First-principles data

| crystal | space group | functional | superconducting temperature at other mu star (0.10) [K] | superconducting temperature at other mu star (0.16) [K] |
|---|---|---|---|---|
| In3Se2 | #166 | r2SCAN | 1.0 | 0.27 |
| Ta5Mo4Mn | #123 | r2SCAN | 0.00 | 0.00 |
| TiW3 | Immm | r2SCAN | 0.50 | 0.00 |
| Y2RuIrIn | #44 | PBEsol with spin–orbit coupling | 0.98 | 0.20 |
| CsCl-type iron monosilicide | - | r2SCAN | 0.00 | 0.00 |
| TiNbCu4 | #71 | r2SCAN | 0.28 | 0.00 |
| Hf2Ni | #140 | r2SCAN | 0.15 | 0.00 |
| Pd3Bi2S2 | #199 | r2SCAN | 0.23 | 0.00 |